Computed values

formula & space group & case & functional & remark & result \\
\hline
the reaction Ti(CH3CH(CH2)CH3)(CH3)Cl2* → Ti(CH3)Cl2* + CH3CH(CH2)CH3* on Al-terminated γ-TiAl(110) & - & - & RPBE//rev-vdW-DF2 & the saddle has no imaginary mode on a rigid slab; may include the slab's own magnetism & activation barrier relative to the adsorbed reactant 0.53 eV \\
W & Im-3m & Ti migration by the vacancy mechanism, on W's site, paired with a vacancy of W & RPBE on r2SCAN geometries & the same calculation in r2SCAN missed its lab check on differences between solutes & Q with thermal equilibrium vacancies 5.03 eV; activation energy for diffusion with a frozen-in vacancy concentration 1.79 eV \\
aqueous-phase hydrolysis of the Al-O linkage by H$_{3}$O⁺ in the AlF$_{2}$(H$_{2}$O)-OAl(OH)$_{2}$(H$_{2}$O) cluster representing Al$_{2}$O$_{3}$ & - & 3 extra explicit H2O, [etchant] = 1 M, hydrolysis pathway & LC-ωPBE-D3(BJ)/SMD//B3LYP-D4 & this method missed its lab check; the change with temperature is unreliable; the metal has fewer neighbors than in many solids, so may react far more easily than its film; the metal may hold too few waters; ωB97M-V's barriers on metals are below measured ones; forms with a further bridge, which can be much lower, were left out & per-bond log10 TST rate (rate in s⁻¹) for 1 M etchant at T = 80 °C 4.7; per-bond log10 TST rate (rate in s⁻¹) for 1 M etchant at T = 160 °C 6.0 \\
amorphous In-Ga-Zn oxide (In:Ga:Zn = 4:2:3) & - & O atom (bonded to 3 In at 2.03 to 2.11 Å), defect-free, quenched sample 3 & HSE06 on r2SCAN geometries & such values missed their lab check; a learned potential made the glass & ¹⁷O quadrupolar coupling constant C_Q 4.97 MHz \\
amorphous indium gallium oxide with an atomic In:Ga ratio of 1:5 & - & Ga atom (neighbours O at 1.86, 1.87, 1.88 and 1.92 Å; nearest metal Ga at 3.01 Å; 2.22 Å from the defect) at an O vacancy (charge +1; the missing O was bonded to 1 In and 3 Ga; nearest metals Ga at 1.9 Å, Ga at 2.2 Å, Ga at 2.3 Å, In at 2.5 Å and Ga at 3.4 Å) & LAK on r2SCAN geometries & a learned potential made the glass; this form is never the stable one in HSE06 & spin-up minus spin-down s-electron count in the atomic PAW sphere 0.008 electrons; p-orbital spin population in the atom's PAW sphere 0.007 electrons; on-site d spin population (PAW sphere) 0.005 electrons \\
gas-phase dissociation ZnCl(OAc)⁺ (rearranged) → ZnCl + OAc⁺ (rearranged) & - & - & ωB97M-V//ωB97X-D3(BJ) & not checked against measurements & dissociation energy D_0 1.74 eV \\
Si nitride Si-N bond cleavage by HF + H$_{3}$O⁺ (Si(NH$_{2}$)$_{3}$-NHSiH$_{3}$ cluster, water as solvent) & - & 3 additional explicit water molecules, 1 M preassociated etchant, associative pathway & LC-ωPBE-D3(BJ)/SMD//B3LYP-D4 & this method missed its lab check; the change with temperature is unreliable; probably overstates the barrier, as another protonated group would leave first; another path, with a much lower barrier, may be taken instead; ωB97M-V's Si-N barriers are far below those from measured etch rates & log10 of the pseudo-first-order Eyring rate constant per bond in s⁻¹ at 80 °C and 1 mol/L preassociated etchant 3.8 \\
the reaction CH2C(O)CHCHCHCH* → CH2C(O)CHCCHCH* + H* on Rh(111) & - & - & rev-vdW-DF2 & not checked against measurements & reaction energy E$_{rxn}$, non-interacting separate adsorbates -0.07 eV \\
amorphous HfO$_{2}$ with 6.7×10¹⁴ OH/cm² & - & reaction WCl5 → WCl4* + Cl*, lateral cell area 1.19 nm², under 10 Pa of gas & transition-state theory on optB88-vdW//r2SCAN+rVV10 & r2SCAN+rVV10 missed its lab check on sticking probabilities; a higher saddle may lie on the way; one patch of a glass that a learned potential made; other bonds change too & lg(k$_{rev}$/s⁻¹), T = 250 °C 3.9 \\
aqueous cleavage of the Si-O bond of Si(OH)2-O in the ring Si(OH)2O(Si(OH)2O) (a cluster model of strained SiO2) by OH⁻ & - & associative alternative to the lowest reaction path identified, at 1 M etchant with 3 more explicit waters & r2SCAN-D4/SMD//B3LYP-D4 & this method missed its lab check & Gibbs energy of activation at 25 °C taken as the largest increase from the reactants or any preceding minimum 35.8 kJ/mol \\
oxidation of the Si–Si bond in the silicon cluster model Si(SiH$_{3}$)$_{2}$F–SiH$_{3}$ by aqueous peracetic acid & - & 3 more waters included explicitly, 1 mol dm⁻³ etchant, oxidation proceeds stepwise & PBE0-D3(BJ)/SMD//B3LYP-D4 & this method missed its lab check; in ωB97M-V/SMD it lies below a neighboring minimum, so is no barrier from that side & G$_{rel}$ of the 1st TS (Si–O formation with 2-fold H transfer, 25 °C, separated reactants as reference) 44.1 kJ/mol \\
bare platinum(111) & - & MoCl5 adsorbed on a full inhibitor layer of acetylacetone (enol) (bound by Hacac → C5H7O2* + ½ H2; 2.4 per nm²), lateral cell area 1.67 nm², under 10 Pa of gas & transition-state theory on rev-vdW-DF2//r2SCAN+rVV10 & not checked against measurements; with estimated vibrations & log₁₀ of the equilibrium fractional surface coverage of the undissociated molecule at 400 °C, reactions excluded -9.6 \\
gaseous Al(O)Me & - & name: methyloxoaluminium & binary-encounter-Bethe (BEB) theory on Hartree-Fock orbitals with an ωB97M-V threshold & not checked against measurements & total ionization cross section at an incident electron energy of 10 eV 0.126 Å²; total ionization cross section at an incident electron energy of 12 eV 0.615 Å²; total ionization cross section at an incident electron energy of 15 eV 1.51 Å²; total ionization cross section at an incident electron energy of 20 eV 3.24 Å²; total ionization cross section at an incident electron energy of 30 eV 5.59 Å²; total ionization cross section at an incident electron energy of 50 eV 7.49 Å² \\
amorphous Al$_{2}$O$_{3}$ with 7.2×10¹⁴ OH/cm² & - & reaction [C6H13S]* + MoCl5 → Cl* + [C6H13S]MoCl4 at a full inhibitor layer of hexanethiol (bound by HexSH + OH* → C6H13S* + H2O; 4.5 per nm²), less one molecule per cell,, lateral cell area: 1.11 nm² & optB88-vdW//r2SCAN+rVV10 & not checked against measurements; in the adsorbed product the ligand only bridges to the surface; one patch of a glass that a learned potential made; the slab has a lower form & reaction energy with the products still adsorbed, referenced to the separated reactants -1.70 eV \\
wurtzite-structure ZnO with 33.3% of its cation sites occupied by Sr & - & σ = 0, Zn$_{32}$Sr$_{16}$O$_{48}$ SQS (one configuration), homogeneous P reversal, wurtzite → h-BN-like → inverted wurtzite & DFT (LDA) & the same calculation in r2SCAN+rVV10 missed its lab check; real films switch at far lower fields & ideal coercive field from the steepest point of the switching energy profile, forward 19.0 MV/cm; E$_{c}$,int from the path's maximum slope, backward direction 21.1 MV/cm \\
gaseous Ir(O)H2 & - & name: dihydridooxoiridium & r2SCAN-D4//ωB97X-D3(BJ) & not checked against measurements & VIE 9.56 eV; adiabatic IE 9.02 eV; vertical EA 1.84 eV; adiabatic electron affinity (AEA) 2.04 eV; anion VDE 2.23 eV \\
(110) face of bare tantalum & - & ordered monolayer of the thiol C4H10S (R-SH → RS* + ½ H2, R = butyl), molecular coverage 3.72 nm⁻², 2 per periodic cell & rev-vdW-DF2 & not checked against measurements & ΔE$_{rxn}$ per molecule (vs uncoated surface + gas, negative if favourable) -3.09 eV; area-normalised energy of reaction between the uncoated substrate and the vapour (negative when exothermic) -11.5 eV/nm²; φ (uncoated substrate) 5.00 eV \\
(100)-oriented Si$_{0.5}$Ge$_{0.5}$ (2×1 reconstruction, starting termination of one H per dimer atom, subsequent HCl uptake of 1.6 nm⁻²) & - & recoil ejection of Cl from the surface, outermost Cl coordinated to 1 Si of the surface, one run after a 4.934 eV kick straight out along the normal, lateral cell area 1.22 nm², 0 K & r2SCAN molecular dynamics & - & local magnetic moment in the atomic spheres of the Cl at 10.24 fs 0.00 Bohr magnetons; local magnetic moment in the atomic spheres of the Cl at 22.65 fs 0.00 Bohr magnetons; local magnetic moment in the atomic spheres of the Cl at 38.05 fs 0.00 Bohr magnetons; local magnetic moment in the atomic spheres of the Cl at 55.65 fs 0.33 Bohr magnetons; local magnetic moment in the atomic spheres of the Cl at 77.65 fs 0.43 Bohr magnetons \\
α-cristobalite SiO2(101) with 4.9 single silanols per nm² & - & reaction O-Hf(MeCp)2(OMe)* + H2O → O-Hf(MeCp)(OH)(OMe)* + MeCpH (co-reactant's ligand exchange; following O-H* + Hf(MeCp)2Me(OMe) → O-Hf(MeCp)2(OMe)* + CH4; the grafted Hf is bonded to one O of the surface), 1.63 nm² cell & HSE06-D3(BJ)//r2SCAN+rVV10 & r2SCAN+rVV10 missed its lab check on barriers; a higher saddle may lie on the way & barrier height referenced to the adsorbed state 1.31 eV; transition state energy with respect to the isolated reactants 0.56 eV; ΔE‡_rev (adsorbed products) 0.93 eV; energetic span δE, max(E$_{j}$ − E$_{i}$) with state j after state i, desorption included 1.31 eV \\
unsupported (100) nanosheet comprising 6 cationic layers of orthorhombic Pca21-Hf$_{0.5}$Zr$_{0.5}$O$_{2}$ & - & c-axis polarization, alternating hafnium and zirconium planes, H$_{2}$O uptake of 4 per 26 Å² per side & r2SCAN+rVV10 & not checked against measurements & polar displacement in the middle of the film as a fraction of the bulk value, along the bulk displacement direction 100 %; size of the in-plane polar shift between the cation and anion sublattices in the middle of the film 0.290 Å; cation off-centering with respect to the anion sublattice in the middle of the film, toward the positive face 0.006 Å \\
amorphous Ga-Zn oxide (Ga:Zn = 2:1) & - & Zn atom (neighbours O at 1.94, 1.98, 2.05, 2.22 and 2.27 Å; nearest metal Ga at 3.12 Å; 3.34 Å from the defect) at an O vacancy holding one H (charge 0; as H on metal; the missing O was bonded to 2 Ga and 1 Zn; nearest metals Ga at 1.6 Å, Ga at 1.8 Å, Zn at 2.1 Å, Ga at 3.2 Å and Ga at 3.3 Å) & HSE06 on r2SCAN geometries & a learned potential made the glass; this form is never the stable one in HSE06 & spin-up minus spin-down s-electron count in the atomic PAW sphere 0.003 electrons; p-orbital spin population in the atom's PAW sphere 0.003 electrons; on-site d spin population (PAW sphere) 0.003 electrons \\
wurtzite Ga0.75Sc0.25N with B on 4.17% of the cation sites & - & stress-free, one quasi-random Ga34Sc12B2N48 cell & DFT (LDA) & not checked against measurements & static dielectric tensor component ε$_{11}$ = ε$_{22}$ at constant strain (3 ∥ c) 10.84; static dielectric constant parallel to c at constant strain, ε$_{∥}$^S 13.27 \\
Ti$_{2}$CdC MAX phase & - & relaxed using the r2SCAN functional & DFT-r2SCAN & - & product of bulk resistivity and electron mean free path for current along a, with constant mean free path 10.4 ×10⁻¹⁶ Ω m²; product of bulk resistivity and electron mean free path for current along c, with constant mean free path 57.3 ×10⁻¹⁶ Ω m²; product of bulk resistivity and electron mean free path ρ$_{0λ}$ (constant λ, conductivity averaged over directions) 14.3 ×10⁻¹⁶ Ω m² \\
GaN & - & native N interstitial (N$_{i}$), charge 0, Cs symmetry, local vibrational mode: the highest of 4, mainly a stretch of N-N & PBEsol at r2SCAN's lattice & - & mode frequency (harmonic) 1256 cm^-1 \\